Simulation summary

compound; case; functional; remark; mean ICOHP for Br-Mo pairs where the added Br binds to 3 Mo [eV]; ⟨ICOBI⟩(Br–Mo), added Br, CN_Mo = 3
Br-adsorbed Mo(110) (θ = 3.6 Br/nm², initially adsorbate-free surface); surface unit cell of 0.84 nm²; r2SCAN+rVV10; from a provisional projection; -1.88; 0.30